formula & symmetry & functional & remark & B/G ratio & speed of sound (longitudinal) [km s⁻¹] & speed of sound (transverse waves) [km s⁻¹] & mean sound velocity v$_m$ [km s⁻¹] & Debye temperature [K] & minimum lattice thermal conductivity [W m-1 K-1] \\
\hline
Ba$_2$FeRhO$_6$ (barium iron rhodium oxide) & Fm$\bar{3}$m, no. 225 & r2SCAN+U & metallic, and in good metals electrons carry most of the heat & 1.83 & 6.42 & 3.61 & 4.02 & 510 & 1.4 \\
Mg8PtZn2 & C2/m & r²SCAN & metallic, and in good metals electrons carry most of the heat & 1.70 & 4.75 & 2.73 & 3.03 & 336 & 0.79 \\
FeTaO4 & C2/m & r2SCAN+U & - & 2.89 & 6.49 & 3.16 & 3.55 & 452 & 1.3 \\
Ag$_2$Al$_2$Te$_3$S & C2, no. 5 & r2SCAN+rVV10 & - & 3.02 & 3.81 & 1.82 & 2.05 & 202 & 0.45 \\
Cs-Hg compound CsHg & P$\bar{1}$, no. 2 & r²SCAN & metallic, and in good metals electrons carry most of the heat & 2.66 & 1.40 & 0.70 & 0.78 & 64 & 0.12 \\
CuScF$_5$ (copper scandium fluoride) & C2/c, no. 15 & r²SCAN & - & 2.48 & 6.15 & 3.15 & 3.53 & 449 & 1.3 \\
Y-In-Bi compound Y$_{10}$In$_3$Bi$_3$ & P$\bar{6}$2m, no. 189 & r²SCAN & metallic, and in good metals electrons carry most of the heat & 1.46 & 4.21 & 2.52 & 2.78 & 269 & 0.54 \\
Sn-Bi compound SnBi$_3$ & R$\bar{3}$m, no. 166 & r2SCAN+rVV10 & metallic, and in good metals electrons carry most of the heat & 2.72 & 2.34 & 1.16 & 1.30 & 120 & 0.25 \\
CsAlSbH & R3m, no. 160 & r2SCAN+rVV10 & - & 1.61 & 3.64 & 2.12 & 2.35 & 228 & 0.47 \\
Sr-Au-Ga-Al compound Sr$_2$Au$_4$GaAl$_3$ & P$\bar{4}$m2, no. 115 & r²SCAN & metallic, and in good metals electrons carry most of the heat & 2.91 & 3.69 & 1.79 & 2.01 & 216 & 0.53 \\
Na$_2$PbP$_2$O$_7$ & P$\bar{1}$, no. 2 & r²SCAN & - & 1.90 & 4.02 & 2.24 & 2.49 & 314 & 0.85 \\
CdSe$_2$O$_5$ & C2/c, no. 15 & r²SCAN & - & 2.38 & 3.48 & 1.81 & 2.02 & 243 & 0.64 \\
Hf-Cu-Ga compound HfCuGa & P6$_3$/mmc, no. 194 & r²SCAN & metallic, and in good metals electrons carry most of the heat & 1.76 & 4.79 & 2.72 & 3.02 & 358 & 0.90 \\
Y$_6$Ag$_2$N (yttrium silver nitride) & P2$_1$/c, no. 14 & r²SCAN & metallic, and in good metals electrons carry most of the heat & 2.18 & 4.29 & 2.29 & 2.56 & 260 & 0.58 \\
Sc-Pd-Ga compound Sc$_4$Pd$_3$Ga & R$\bar{3}$m, no. 166 & r²SCAN & metallic, and in good metals electrons carry most of the heat & 2.59 & 5.10 & 2.58 & 2.89 & 327 & 0.83 \\
C$_{14}$H$_7$N$_4$O$_{12}$Rb & P$\bar{1}$, no. 2 & r2SCAN+rVV10 & - & 2.56 & 3.27 & 1.66 & 1.86 & 247 & 0.73 \\